With DFT-r2SCAN, we obtain for Pb_Zr in ZrHfO4 (P-1, No. 2) (chemically ordered alloy) (remark: this charge state isn't settled) a QTAIM charge of the Pb atom with the defect in the +2 charge state of 2.22 e.

With DFT-r2SCAN, we obtain for Pb_Si in beta-Si3N4 (P63/m, No. 176) a QTAIM charge of the Pb atom with the defect in the 0 charge state of 1.85 e and a QTAIM charge of the Pb atom with the defect in the -2 charge state of 1.11 e.

With r2SCAN+rVV10, we obtain for Pb_In in InP a QTAIM charge of the Pb atom with the defect in the +1 charge state of 0.77 e.

With DFT-r2SCAN, we obtain for Pb_Ge in zinc-blende GeSi (F-43m, No. 216) a QTAIM charge of the Pb atom with the defect in the 0 charge state of -0.13 e.